Simulation summary

r2SCAN+rVV10//rev-vdW-DF2 run on reaction chd* → cyclo[CH2CHCHCHCHCH]* + H* on Si-terminated TiSi(210) (axes b < c < a), chd: 1,3-cyclohexadiene (remark: not checked against measurements) finished: energy of reaction with all species adsorbed separately = 0.38 eV
RPBE//rev-vdW-DF2 run on dissociation of adsorbed COH into CO* and H* on Si-terminated Mo3Si(110) (remark: not checked against measurements) finished: energy of reaction with all species adsorbed separately = -1.10 eV
optB88-vdW//rev-vdW-DF2 run on step Al(N(CH3)2)Cl2* → AlCl2* + N(CH3)2* on the Al/Sc-terminated Al3Sc(111) surface (remark: this method puts whole depositions too far uphill) finished: energy of reaction with all species adsorbed separately = 0.42 eV
RPBE//rev-vdW-DF2 run on elementary step Ta(CH3)4Cl(ads) + H(ads) → Ta(CH3)3Cl(ads) + CH4(ads) on the Al-terminated (110) surface of Al3Ta (remark: this method puts whole depositions too far uphill) finished: energy of reaction with all species adsorbed separately = -1.84 eV